Calculated properties

Calculations on the initial uptake of MoO2Cl2 after the inhibitor aniline (100 Pa; a full layer wherever it stays) on bare Mo(110) versus 4H-SiC(0001), with one H on each top Si atom (precursor pressure of 10 Pa) with transition-state theory on rev-vdW-DF2//r2SCAN+rVV10 (no better than guessing on published processes) (remark: this method missed its lab check on sticking probabilities; first steps on ideal surfaces, not a film's selectivity; the limits are for a further step that takes 1 s or no time; this approach missed its lab check on selectivity; uptake on Mo(110) may be too high) yield a lower limit of log10 of the uptake rate on Mo(110) over that on H-terminated SiC (250 °C) of 1.7, a lower limit of log10 of the uptake rate on Mo(110) over that on H-terminated SiC (400 °C) of 1.1, a lower limit of log10 of the uptake rate on Mo(110) over that on H-terminated SiC (550 °C) of 0.8, a upper limit of log10 of the uptake rate on Mo(110) over that on H-terminated SiC (250 °C) of 11.7, a upper limit of log10 of the uptake rate on Mo(110) over that on H-terminated SiC (400 °C) of 10.8 and a upper limit of log10 of the uptake rate on Mo(110) over that on H-terminated SiC (550 °C) of 11.1.
Calculations on gaseous GaMe2(vinyl) (name: dimethyl(vinyl)gallium) with binary-encounter-Bethe (BEB) theory on Hartree-Fock orbitals with an ωB97M-V threshold (remark: not checked against measurements) yield a total electron-impact ionization cross section at 10 eV of 0.0646 Å², a total electron-impact ionization cross section at 12 eV of 0.742 Å², a total electron-impact ionization cross section at 15 eV of 2.03 Å², a total electron-impact ionization cross section at 20 eV of 5.20 Å², a total electron-impact ionization cross section at 30 eV of 9.59 Å² and a total electron-impact ionization cross section at 50 eV of 13.2 Å².